Simulation summary

r²SCAN predicts that SrWBS5 in P-1 has a density of 4.18 g cm⁻³, a decomposition energy ΔEd (compound minus competing phases) of 59 meV/atom and a cohesive energy of 4.92 eV per atom. r2SCAN+U gives CaNiMoO4(O2) in P-1 a density of 4.48 g cm⁻³ and a decomposition energy ΔEd (compound minus competing phases) of 138 meV/atom. r2SCAN+U gives V2SiO6 in P21/m a density of 3.83 g cm⁻³ and a decomposition energy ΔEd (compound minus competing phases) of 95 meV/atom. r²SCAN predicts that W6Mn23 in R-3m has a density of 10.30 g cm⁻³, a decomposition energy ΔEd (compound minus competing phases) of 234 meV/atom, a cohesive energy of 3.98 eV per atom and an electronic density of states at the Fermi level N(EF) of 0.56 per eV per atom. r2SCAN+rVV10 gives CuAuTa2Se5 in P3m1 a density of 9.06 g cm⁻³, a decomposition energy ΔEd (compound minus competing phases) of 156 meV/atom, a cohesive energy of 4.79 eV per atom and an electronic density of states at the Fermi level N(EF) of 0.48 per eV per atom. r2SCAN+U predicts that Cu2In2O5 in Pna2_1 has a density of 6.77 g cm⁻³ and a decomposition energy ΔEd (compound minus competing phases) of 10 meV/atom. r²SCAN predicts that InCrF6 in R-3 has a density of 4.48 g cm⁻³, a decomposition energy ΔEd (compound minus competing phases) of -1 meV/atom and a cohesive energy of 4.33 eV per atom. r²SCAN gives Rb2K4CdP2Te in P4/mmm a density of 2.75 g cm⁻³, a decomposition energy ΔEd (compound minus competing phases) of 80 meV/atom and a cohesive energy of 2.12 eV per atom. r²SCAN gives FeCoAu2 in P4/nmm a density of 14.37 g cm⁻³, a decomposition energy ΔEd (compound minus competing phases) of 142 meV/atom, a cohesive energy of 4.03 eV per atom and an electronic density of states at the Fermi level N(EF) of 0.43 per eV per atom. r2SCAN+D4 predicts that Nb2VSe8S in P2_1/m has a density of 5.86 g cm⁻³, a decomposition energy ΔEd (compound minus competing phases) of 40 meV/atom and an electronic density of states at the Fermi level N(EF) of 0.17 per eV per atom. r2SCAN+rVV10 gives CuTaF8 in P-1 (no spin) a density of 5.03 g cm⁻³ and a cohesive energy of 4.63 eV per atom. r2SCAN+rVV10 gives Rh2WO7 in P2_1 a density of 7.72 g cm⁻³, a decomposition energy ΔEd (compound minus competing phases) of 47 meV/atom, a cohesive energy of 5.49 eV per atom and an electronic density of states at the Fermi level N(EF) of 0.28 per eV per atom. r2SCAN+rVV10 predicts that LaNbF7 in P-1 has a density of 5.17 g cm⁻³, a decomposition energy ΔEd (compound minus competing phases) of 15 meV/atom and a cohesive energy of 5.74 eV per atom. r2SCAN+rVV10 gives GaGe in C2/m (no spin) a density of 5.57 g cm⁻³, a cohesive energy of 3.47 eV per atom and an electronic density of states at the Fermi level N(EF) of 0.187 per eV per atom. optB86b-vdW predicts that Li2Hg2Te3 in R-3m has a density of 6.20 g cm⁻³, a decomposition energy ΔEd (compound minus competing phases) of 107 meV/atom and an electronic density of states at the Fermi level N(EF) of 0.14 per eV per atom. r2SCAN+rVV10 gives ZrNbMoS5 in P1 a density of 4.87 g cm⁻³, a decomposition energy ΔEd (compound minus competing phases) of 8 meV/atom, a cohesive energy of 5.65 eV per atom and an electronic density of states at the Fermi level N(EF) of 0.02 per eV per atom. r²SCAN predicts that BaV4Sb12 in Im-3 has a density of 6.61 g cm⁻³, a decomposition energy ΔEd (compound minus competing phases) of 71 meV/atom, a cohesive energy of 3.24 eV per atom and an electronic density of states at the Fermi level N(EF) of 0.60 per eV per atom. r2SCAN+rVV10 predicts that HoOBr in P4/nmm has a density of 7.31 g cm⁻³ and a decomposition energy ΔEd (compound minus competing phases) of -113 meV/atom. r²SCAN gives GeSi3O8 in Cc a density of 3.33 g cm⁻³ and a cohesive energy of 6.07 eV per atom. r²SCAN predicts that TiTaN3 in Ibca has a density of 8.11 g cm⁻³, a decomposition energy ΔEd (compound minus competing phases) of 58 meV/atom and a cohesive energy of 6.82 eV per atom. r²SCAN predicts that Fe2Be13B4 in R-3m has a density of 3.21 g cm⁻³, a cohesive energy of 4.36 eV per atom and an electronic density of states at the Fermi level N(EF) of 0.079 per eV per atom. r2SCAN+U predicts that MnRhZrO5 in P2_1/c has a density of 6.24 g cm⁻³ and a decomposition energy ΔEd (compound minus competing phases) of 37 meV/atom. r2SCAN+rVV10 predicts that LaCo2As3 in P2_1 has a density of 7.17 g cm⁻³, a decomposition energy ΔEd (compound minus competing phases) of 73 meV/atom, a cohesive energy of 4.59 eV per atom and an electronic density of states at the Fermi level N(EF) of 0.30 per eV per atom. r2SCAN+U+rVV10 predicts that Ni2TiRuCl12 in P312 has a density of 3.20 g cm⁻³ and a decomposition energy ΔEd (compound minus competing phases) of 7 meV/atom. r2SCAN+rVV10 predicts that BiOI in P3m1 has a density of 7.80 g cm⁻³, a decomposition energy ΔEd (compound minus competing phases) of 324 meV/atom and a cohesive energy of 3.02 eV per atom. Experiment gives BiOI (tetragonal, P4/nmm) a density of 7.92 g/cm³ (298 K). r²SCAN predicts that PdZrO3 in P-1 has a density of 6.81 g cm⁻³, a decomposition energy ΔEd (compound minus competing phases) of 112 meV/atom and a cohesive energy of 6.03 eV per atom. r2SCAN+rVV10 predicts that ScMg3TiSb4 in C2/c (no spin) has a density of 5.09 g cm⁻³, a cohesive energy of 3.36 eV per atom and an electronic density of states at the Fermi level N(EF) of 0.453 per eV per atom. r2SCAN+rVV10 predicts that marcasite CrSb2 has a density of 7.09 g cm⁻³, a cohesive energy of 3.20 eV per atom and an electronic density of states at the Fermi level N(EF) of 0.231 per eV per atom. When it is measured, the density is 7.24 g/cm³ (loellingite). r²SCAN gives SrCuIn5 in I-4m2 a density of 6.70 g cm⁻³, a decomposition energy ΔEd (compound minus competing phases) of 37 meV/atom, a cohesive energy of 2.80 eV per atom and an electronic density of states at the Fermi level N(EF) of 0.25 per eV per atom. r²SCAN gives Ta2VN5 in P-1 a density of 8.27 g cm⁻³, a decomposition energy ΔEd (compound minus competing phases) of 195 meV/atom and a cohesive energy of 6.56 eV per atom. r2SCAN+U gives FeMoO4 in P21 a density of 5.52 g cm⁻³. Experimentally, FeMoO4 (β (MnMoO4 type, monoclinic), C2/m) has a density of 4.368 g/cm³ (X-ray density). r2SCAN+rVV10 gives In2F3 in C2/m a density of 5.44 g cm⁻³, a decomposition energy ΔEd (compound minus competing phases) of 9 meV/atom and a cohesive energy of 3.85 eV per atom.